DFT results

- tetragonal Cu<sub>2</sub>NaO<sub>12</sub>Ta<sub>4</sub> (space group P-4m2, #115): r2SCAN meta-GGA enthalpy of formation -2.57 eV/atom
- tetragonal BCuGe<sub>2</sub>P<sub>4</sub> (space group I-4, #82): r²SCAN+rVV10 enthalpy of formation -0.15 eV/atom